When Hf₂FeSi (Cmcm, #63) is calculated with r²SCAN, the density of states at the Fermi level with spin-orbit coupling is 0.45 per eV per atom and the E_coh (SOC) is 5.84 eV per atom.
We ran r²SCAN on LaRhPtIn₂ (P4/nmm, #129) and found that its density of states at the Fermi level with spin-orbit coupling is 0.53 per eV per atom.
We ran r²SCAN on Sr3Ni4Sn4 (Immm) and found that its density of states at the Fermi level with spin-orbit coupling is 0.67 per eV per atom.
When SrRh2Sb2 (C2/m) is calculated with r²SCAN, the density of states at the Fermi level with spin-orbit coupling is 0.37 per eV per atom.
When BaRu₄Sn₆ (I4̄2m, #121) is calculated with r²SCAN, the density of states at the Fermi level with spin-orbit coupling is 0.53 per eV per atom.
We ran r²SCAN on BaAcAg₄ (P6/mmm, #191) and found that its density of states at the Fermi level with spin-orbit coupling is 0.62 per eV per atom.
When Rh₂ZnSn₂ (P4/mbm, #127) is calculated with r²SCAN, the density of states at the Fermi level with spin-orbit coupling is 0.26 per eV per atom.
When TiRhPtSn (I4̄m2, #119) is calculated with r²SCAN, the density of states at the Fermi level with spin-orbit coupling is 0.31 per eV per atom.
We ran r²SCAN on Au₂GeSb (R3̄m, #166) and found that its density of states at the Fermi level with spin-orbit coupling is 0.42 per eV per atom.
When CoPt8Cu2 (C2/m) is calculated with r²SCAN, the density of states at the Fermi level with spin-orbit coupling is 0.86 per eV per atom and the E_coh (SOC) is 4.97 eV per atom.
We ran r²SCAN on Sc₅Ir₄Ga (P4/mmm, #123) and found that its density of states at the Fermi level with spin-orbit coupling is 0.31 per eV per atom.
We ran r²SCAN on SrCePt₂As₂ (P3̄m1, #164) and found that its density of states at the Fermi level with spin-orbit coupling is 0.85 per eV per atom.
We ran r2SCAN+rVV10 on RhBi₄ (Ia3̄d, #230) and found that its density of states at the Fermi level with spin-orbit coupling is 0.24 per eV per atom.
When Sr₃Au₃Al₂ (Cmcm, #63) is calculated with r²SCAN, the density of states at the Fermi level with spin-orbit coupling is 0.51 per eV per atom.
We ran r²SCAN on Ca₂NiRuSn₄ (Amm2, #38) and found that its density of states at the Fermi level with spin-orbit coupling is 0.37 per eV per atom.
We ran r²SCAN on LaMg₂Ir₂ (I4/mmm, #139) and found that its density of states at the Fermi level with spin-orbit coupling is 0.49 per eV per atom and its E_coh (SOC) is 4.51 eV per atom.
When MgHf₂In₃ (Cmmm, #65) is calculated with r²SCAN, the density of states at the Fermi level with spin-orbit coupling is 0.34 per eV per atom.
We ran r²SCAN on MnCu₁₄Au (Amm2, #38) and found that its density of states at the Fermi level with spin-orbit coupling is 0.29 per eV per atom.
When CuHg3S4 (Pmn21) is calculated with r²SCAN, the density of states at the Fermi level with spin-orbit coupling is 0.44 per eV per atom.
We ran r2SCAN+rVV10 on americium tribromide (AmBr₃) (Cmcm, #63) and found that its density of states at the Fermi level with spin-orbit coupling is 0.52 per eV per atom.
We ran r²SCAN on Fe₂IrGa (F4̄3m, #216) and found that its density of states at the Fermi level with spin-orbit coupling is 0.61 per eV per atom.
When Hf11Co4Al9 (Cmmm) is calculated with r²SCAN, the density of states at the Fermi level with spin-orbit coupling is 0.40 per eV per atom and the E_coh (SOC) is 5.34 eV per atom.
When MnSbS₃ (Pnma, #62) is calculated with r2SCAN+rVV10, the density of states at the Fermi level with spin-orbit coupling is 0.09 per eV per atom.
We ran r²SCAN on Y₁₂Co₆Bi (Im3̄, #204) and found that its density of states at the Fermi level with spin-orbit coupling is 0.54 per eV per atom.